DFT results

Formula, Symmetry, System, Functional, Remark, Result
Mg3Fe3(PO4)4, P1, -, HSE06, -, electronic permittivity 2.59; refractive index 1.61; birefringence 0.043; reflectance below the gap 0.054; electronic polarisability 26.8 Å³ per formula unit
lithium hydrogen sulfate, #14, -, r²SCAN and r²SCAN+rVV10, -, static dielectric constant 4.7
Al2 Ge1 S1, #122, -, r2SCAN, without LO-TO splitting, highest zone-center phonon frequency 400 cm-1
mercury cadmium sulfide (Hg2CdS3), #9, n-type conduction, HSE06+SOC, -, Seebeck coefficient at 900 K (doping 1e+18 per cm³) -349 μV/K; Seebeck coefficient at 900 K (doping 1e+19 per cm³) -172 μV/K